Q: What does ωB97M-V/SMD//B3LYP-D4 give for the first transition structure for solution-phase (water) scission of the Hf–N linkage of HfF3–NHHf(OH)3, a cluster model of an oxidised hafnium nitride surface, by H3PO4 (3 further explicit waters, etchant at 1 mol/L, a path on which the metal first binds the new group; at this point: Hf-O forms)?
A: The Hf-N Wiberg bond order (bond to the leaving group) is 0.53, the q_IAO(central Hf) is 1.91 e, the leaving-nitrogen IAO charge is -1.00 e and the Wiberg bond order of the Hf–O bond being formed is 0.07.